Computed values

| Crystal | Symmetry | Case | Method | Remark | Result |
|---|---|---|---|---|---|
| gallium aluminum nitride (GaAl$_7$N$_8$) | Cm, monoclinic | interstitial chromium, chemically ordered alloy | hybrid DFT (HSE06) | a lower state may be missing; this method missed its lab check on levels | zero-phonon transition energy for hole capture by the q = +1 defect 2.84 eV; lattice relaxation energy for hole capture by the +1 charge state 0.66 eV; mean energy of the phonons coupled to hole capture by a centre of charge +1 90 meV; lower bound on the HR factor for hole capture at charge +1 7.3; classical hole capture barrier (q = +1) 1.81 eV; free-to-bound emission peak (radiative hole capture, initial q = +1) 2.18 eV |
| polar orthorhombic zirconium dioxide | - | interstitial silver | r2SCAN with HSE06 band edges | a lower state may be missing; the carriers may be the host's own | zero-phonon transition energy for hole capture by the q = -1 defect 4.02 eV; lattice relaxation energy for hole capture by the -1 charge state 0.86 eV; mean energy of the phonons coupled to hole capture by a centre of charge -1 64 meV; lower bound on the HR factor for hole capture at charge -1 13.5; classical hole capture barrier (q = -1) 2.92 eV; PL band width W(300 K) for hole capture by the -1 state 0.60 eV |
| zinc blende GeSi | F$\bar{4}$3m, cubic | interstitial gold | DD-RSH-CAM | a lower state may be missing; a less sure level; this method missed its lab check on levels | zero-phonon transition energy for hole capture by the q = 0 defect 0.68 eV |
| wurtzite cadmium selenide | P6$_3$mc, hexagonal | arsenic replacing selenium | r2SCAN+rVV10 with HSE06 band edges | this method missed its lab check on levels | zero-phonon line (ZPL) for electron capture at q = 0 0.95 eV |
| tetragonal perovskite BTO | - | molybdenum replacing barium | hybrid DFT (HSE06) | the perfect host is probably unstable at 0 K | zero-phonon transition energy for hole capture by the q = +3 defect 1.76 eV; lattice relaxation energy for hole capture by the +3 charge state 0.87 eV; mean energy of the phonons coupled to hole capture by a centre of charge +3 74 meV; lower bound on the HR factor for hole capture at charge +3 11.7; classical hole capture barrier (q = +3) 0.23 eV; free-to-bound emission peak (radiative hole capture, initial q = +3) 0.89 eV |
| α-AlF3 | R-3c | La on Al's site | r2SCAN with HSE06 band edges + a polaron self-interaction correction | - | zero-phonon line (ZPL) for electron capture at q = +1 8.32 eV; relaxation energy for electron capture in charge state +1 2.67 eV; mean phonon energy ħω for electron capture at q = +1 65 meV; lower bound on the Huang–Rhys factor S for electron capture in charge state +1 41.2; configuration-coordinate crossing-point barrier for electron capture by the +1 charge state 2.99 eV; PL band width W(300 K) for electron capture by the +1 state 1.06 eV |
| zinc blende cadmium sulphide | - | boron replacing sulfur | r2SCAN with HSE06 band edges | - | zero-phonon line (ZPL) for electron capture at q = +2 1.09 eV; relaxation energy for electron capture in charge state +2 0.98 eV; mean phonon energy ħω for electron capture at q = +2 22 meV; lower bound on the Huang–Rhys factor S for electron capture in charge state +2 45.3; configuration-coordinate crossing-point barrier for electron capture by the +2 charge state 0.00 eV |
| Ge$_4$Se$_3$S | P$\bar{1}$, triclinic | fluorine replacing selenium, ordered alloy, Wyckoff position 2i, coordinated by 3 Ge at an average distance of 2.57 Å | r2SCAN+rVV10 with HSE06 band edges | this method missed its lab check on levels | zero-phonon line (ZPL) for electron capture at q = 0 0.79 eV; relaxation energy for electron capture in charge state 0 0.21 eV; mean phonon energy ħω for electron capture at q = 0 22 meV; lower bound on the Huang–Rhys factor S for electron capture in charge state 0 9.8; configuration-coordinate crossing-point barrier for electron capture by the 0 charge state 0.39 eV; PL band width W(300 K) for electron capture by the 0 state 0.25 eV |
| wurtzite zinc(II) oxide | P6$_3$mc, hexagonal | nitrogen replacing oxygen | DD-RSH-CAM | this method missed its lab check on levels | zero-phonon transition energy for hole capture by the q = -1 defect 2.52 eV; lattice relaxation energy for hole capture by the -1 charge state 0.78 eV; mean energy of the phonons coupled to hole capture by a centre of charge -1 55 meV; lower bound on the HR factor for hole capture at charge -1 14.2; classical hole capture barrier (q = -1) 0.98 eV; free-to-bound emission peak (radiative hole capture, initial q = -1) 1.74 eV |
| indium aluminum nitride (InAl$_7$N$_8$) | Cm, monoclinic | bismuth replacing aluminum, chemically ordered alloy, 2a site, 4 N neighbors, mean bond length 1.91 Å | r2SCAN with HSE06 band edges | - | zero-phonon line (ZPL) for electron capture at q = +1 2.27 eV; relaxation energy for electron capture in charge state +1 0.62 eV; mean phonon energy ħω for electron capture at q = +1 79 meV; lower bound on the Huang–Rhys factor S for electron capture in charge state +1 7.9; configuration-coordinate crossing-point barrier for electron capture by the +1 charge state 1.08 eV; PL band width W(300 K) for electron capture by the +1 state 0.55 eV |
| 2H-tungsten diselenide | - | interstitial titanium | DD-RSH-CAM | a lower state may be missing; a less sure level; a charge may not be stable; this method missed its lab check on levels | zero-phonon transition energy for hole capture by the q = +1 defect 1.25 eV; lattice relaxation energy for hole capture by the +1 charge state 0.06 eV; free-to-bound emission peak (radiative hole capture, initial q = +1) 1.19 eV; PL band width W(300 K) for hole capture by the +1 state 0.13 eV |
| alpha-quartz SiO2 | P3221 | interstitial As | DD-RSH-CAM | a lower state may be missing; this method missed its lab check on levels | zero-phonon line (ZPL) for electron capture at q = +1 5.80 eV; relaxation energy for electron capture in charge state +1 1.74 eV; mean phonon energy ħω for electron capture at q = +1 61 meV; configuration-coordinate crossing-point barrier for electron capture by the +1 charge state 2.37 eV; free-to-bound emission peak (radiative electron capture, initial q = +1) 4.06 eV; PL band width W(300 K) for electron capture by the +1 state 0.84 eV |
| wurtzite BeO | P63mc | Ti on Be's site | DD-RSH-CAM | this method missed its lab check on levels | zero-phonon transition energy for hole capture by the q = 0 defect 6.69 eV; lattice relaxation energy for hole capture by the 0 charge state 1.27 eV; mean energy of the phonons coupled to hole capture by a centre of charge 0 105 meV; lower bound on the HR factor for hole capture at charge 0 12.2; classical hole capture barrier (q = 0) 5.75 eV; free-to-bound emission peak (radiative hole capture, initial q = 0) 5.41 eV |
| silicon carbodiimide nitride | Aea2, orthorhombic | interstitial chlorine | hybrid DFT (HSE06) | a lower state may be missing; this method missed its lab check on levels | zero-phonon line (ZPL) for electron capture at q = 0 4.03 eV; relaxation energy for electron capture in charge state 0 1.37 eV; mean phonon energy ħω for electron capture at q = 0 73 meV; configuration-coordinate crossing-point barrier for electron capture by the 0 charge state 1.28 eV; free-to-bound emission peak (radiative electron capture, initial q = 0) 2.66 eV; PL band width W(300 K) for electron capture by the 0 state 0.79 eV |
| 2H-molybdenum diselenide | - | chlorine replacing selenium | DD-RSH-CAM | not converged with the cell's size; this method missed its lab check on levels | zero-phonon transition energy for hole capture by the q = 0 defect 0.89 eV; lattice relaxation energy for hole capture by the 0 charge state 0.15 eV; mean energy of the phonons coupled to hole capture by a centre of charge 0 28 meV; lower bound on the HR factor for hole capture at charge 0 5.5; classical hole capture barrier (q = 0) 0.89 eV; free-to-bound emission peak (radiative hole capture, initial q = 0) 0.74 eV |
| zinc blende gallium(III) phosphide | - | interstitial titanium | DD-RSH-CAM | a lower state may be missing; this method missed its lab check on levels | zero-phonon line (ZPL) for electron capture at q = +2 1.44 eV; relaxation energy for electron capture in charge state +2 0.13 eV; mean phonon energy ħω for electron capture at q = +2 32 meV; lower bound on the Huang–Rhys factor S for electron capture in charge state +2 4.1; configuration-coordinate crossing-point barrier for electron capture by the +2 charge state 3.22 eV; free-to-bound emission peak (radiative electron capture, initial q = +2) 1.31 eV |